crystal  space group  functional  total magnetic moment per atom [Bohr magnetons per atom]
LiCuAl  No. 74  r2SCAN  0.00
PaHO  No. 216  r2SCAN  0.00
RbPtTl4Te2  No. 123  r²SCAN+rVV10  0.00
TiNbN2  No. 166  r2SCAN  0.00
LiLa3Bi5  No. 193  r²SCAN+rVV10  0.00
YBe2Al2  No. 74  r2SCAN  0.00
Zr3Ge  No. 223  PBEsol  0.00
NaInGe2O6 pyroxene  -  r2SCAN  0.00
ScFeCoSn  No. 216  r2SCAN  0.00
Cd2ZnTeO6  No. 14  r2SCAN  0.00
ZrCuSi  No. 62  r²SCAN+rVV10  0.00
MnSiP  No. 12  r2SCAN  0.00
tetragonal potassium trifluorochromate(II)  -  r²SCAN+rVV10  0.00
K2Sn2O3  No. 155  PBEsol  0.00
Li2CeCl6  No. 162  r²SCAN+rVV10  0.00
calcium cyanate (CaC2O2N2)  No. 148  HSE06  0.00